DFT results

RbTl4Br2Cl3 (Immm, #71) by HSEsol → net magnetic moment μ 0.00 μ_B/atom
BiAu3S3 (R3c, #161) by DFT (r2SCAN) → net magnetic moment μ 0.00 μ_B/atom
SrBiCuOSe2 (P2_1/m, #11) by r²SCAN+rVV10 → net magnetic moment μ 0.00 μ_B/atom
LiAuO2 (C2/m, #12) by DFT (r2SCAN) → net magnetic moment μ 0.00 μ_B/atom